compound & symmetry & case & functional & result \\
\hline
SrCa2CuF8 & No. 2 & neutral native copper interstitial (Cu_i), 36-atom cell, from the pure elements & r²SCAN & formation energy 1.49 eV \\
Li2TlCl3 & P-4m2 & - & GGA-PBEsol & calculated band gap 3.67 eV \\